DFT results

SiHCl2* on Ni–Si-terminated NiSi(111) with 1.9 preadsorbed Cp groups per nm² (1.54 nm² cell) was studied in rev-vdW-DF2, where its adsorbate net charge from Bader charge analysis equals -0.36 e, its work function change upon adsorption, ΔΦ equals 0.41 eV and its maximum harmonic vibrational wavenumber of the adsorbate equals 2147 cm^-1.
dissociative electron attachment to gas-phase AsOCl2 yielding Cl⁻ and AsOCl was studied in CCSD(T)//ωB97X-D3(BJ) (remark: not checked against measurements), where its 0 K thermochemical threshold energy equals -2.39 eV.